{"formula": "YPdPtZn", "sg": "R3m", "xc": "DFT (r2SCAN)", "formation energy per atom [eV per atom]": -0.89}
{"formula": "Ba2Ag3In5 intermetallic", "sg": "P-4m2", "xc": "DFT (r2SCAN)", "formation energy per atom [eV per atom]": -0.39}